Relaxed structures from a DFT study of the aqueous cleavage of the Ti-O bond of Ti(OH)3-OTi(OH)3 (a cluster model of TiO2) by water; 2 further explicit waters, hydrolysis

They can include metastable forms and fragments. Learned potentials proposed many of the starting structures.

The reactants' complex (12 H, 10 O and 2 Ti atoms, singlet), relaxed in B3LYP-D4 in a continuum of water:
24
pbc="F F F"
O -1.307 3.742 0.576
Ti -0.716 2.069 0.147
O 1.034 2.221 -0.247
O -1.629 1.389 -1.323
O -0.981 0.875 1.463
Ti -0.412 -0.757 2.078
O 1.397 -0.758 2.076
O -0.969 -1.088 3.789
O -1.068 -1.981 0.924
O 1.533 -1.556 -2.161
O 2.581 0.009 -0.243
O -1.155 -1.257 -1.674
H -2.122 3.922 1.073
H 1.659 1.446 -0.272
H -1.67 1.875 -2.163
H 1.915 -0.528 1.26
H -1.865 -1.387 4.016
H -1.136 -1.798 -0.052
H 1.738 -2.493 -2.026
H 0.556 -1.486 -2.033
H 3.542 0.078 -0.349
H 2.259 -0.593 -0.969
H -1.38 -0.291 -1.617
H -1.805 -1.653 -2.274

The products' complex (12 H, 10 O and 2 Ti atoms, singlet), relaxed in B3LYP-D4 in a continuum of water:
24
pbc="F F F"
O -2.287 -0.769 0.143
Ti -1.513 -0.385 1.701
O -2.743 -0.398 3.049
O -0.136 -1.589 2.03
O -0.748 1.266 1.569
Ti 2.204 0.112 -0.418
O 1.951 1.194 1.007
O 3.957 0.174 -0.89
O 1.655 -1.54 0.024
O 1.096 0.7 -1.815
O -0.836 2.449 -0.835
O -1.116 -0.881 -2.227
H -1.854 -0.849 -0.762
H -3.569 -0.909 3.017
H -0.271 -2.42 2.513
H 1.023 1.256 1.353
H 4.49 -0.584 -1.183
H 1.014 -1.661 0.779
H -0.86 1.763 0.707
H 1.482 1.064 -2.628
H -0.169 1.858 -1.26
H -1.665 2.267 -1.303
H -0.29 -0.346 -2.13
H -0.815 -1.777 -2.442

The products' complex (12 H, 10 O and 2 Ti atoms, singlet), relaxed in B3LYP-D4 in a continuum of water:
24
pbc="F F F"
O -1.747 0.899 -3.071
Ti -0.428 0.063 -2.144
O -1.506 -1.026 -1.054
O 0.286 1.576 -1.314
O 1.14 -1.073 -1.108
Ti 0.408 0.334 2.404
O 1.765 1.292 3.216
O 1.546 -0.88 1.505
O -0.343 1.577 1.327
O -0.43 -0.09 4.006
O -1.132 -1.059 1.575
O 0.43 -0.675 -3.609
H -2.216 0.639 -3.878
H -2.464 -0.946 -1.185
H -1.247 -1.057 0.581
H 2.281 1.968 2.75
H 2.496 -0.738 1.635
H -0.115 1.621 0.359
H 2.021 -0.987 -1.503
H -1.291 -0.534 3.998
H 1.27 -0.995 -0.116
H -1.013 -1.988 1.826
H 0.191 -0.368 -4.497
H 0.098 2.445 -1.703

The reactants' complex (12 H, 10 O and 2 Ti atoms, singlet), relaxed in B3LYP-D4 in a continuum of water:
24
pbc="F F F"
O -1.134 2.752 -1.175
Ti -0.312 1.09 -1.081
O 1.572 1.043 -0.961
O -1.143 -0.418 -1.852
O -0.584 0.586 0.577
Ti -0.285 -0.778 1.916
O 0.287 -2.357 2.702
O -2.04 -0.834 2.51
O 0.472 0.397 3.14
O 1.716 -0.926 0.845
O 0.063 1.598 -3.31
O -0.843 -2.111 0.195
H -1.522 3.13 -0.371
H 2.11 1.155 -1.76
H -1.173 -0.556 -2.81
H 0.856 -3.04 2.318
H -2.6 -0.048 2.418
H 0.358 1.348 2.995
H 2.472 -0.878 1.449
H 1.841 -0.201 0.176
H 0.639 0.992 -3.804
H 0.43 2.484 -3.464
H -0.204 -2.814 0.004
H -0.975 -1.615 -0.658

The reactants' complex (12 H, 10 O and 2 Ti atoms, singlet), relaxed in B3LYP-D4 in a continuum of water:
24
pbc="F F F"
O -0.08 -1.364 2.294
Ti -0.308 -1.732 0.484
O 1.36 -2.487 0.175
O -1.749 -2.886 0.654
O -0.607 -0.019 -0.05
Ti -0.113 1.366 -1.137
O -0.059 0.299 -2.668
O 1.663 1.888 -1.211
O -1.386 2.594 -1.69
O 0.742 1.177 2.811
O -0.235 2.531 0.744
O -0.543 -2.155 -1.726
H 0.145 -2.047 2.946
H 1.981 -2.545 0.918
H -2.125 -3.284 -0.146
H 0.263 0.589 -3.535
H 2 2.563 -0.601
H -1.753 2.517 -2.585
H 0.445 0.239 2.685
H 0.366 1.452 3.661
H 0.144 2.063 1.545
H 0.141 3.425 0.74
H 0.028 -2.856 -2.075
H -0.321 -1.329 -2.236
